The neutral point defect V(Ga) (next to 6 Ga) in C2 Ga13 (R-3m) (in the gallium-rich limit, using a cell of 30 atoms) was studied in PET-OMat-S (machine-learned potential), where its E_form equals 1.5 eV.

Within DFT-r2SCAN, the (10-10) facet of Mo3 N4 Ta1 (P-3m1) (4.9 Å thick film) is found to have an electronic density of states near the Fermi level (within about 0.2 eV) of 0.409 states/eV per atom.

The (100) surface of Pb3STe2 (I4/mmm) (11.1 Å film) was studied in DFT-r2SCAN, where its E_vac − E_CBM equals 4.3 eV.

Mg1 Pb4 S2 Se4 Sn1 (P2/m) was studied in DFT (LDA), where its volume equals 26 Å3/atom.